| Formula | Space group | Theory | Remark | HSE06 migration barrier of interstitial Cu along the lowest-energy path [eV] |
|---|---|---|---|---|
| Dy2O3 | P-3m1 | a search for hops corrected in HSE06 (with a learned potential, which alone relaxed some or all structures) | here with no correction for the supercell's size | 0.68 |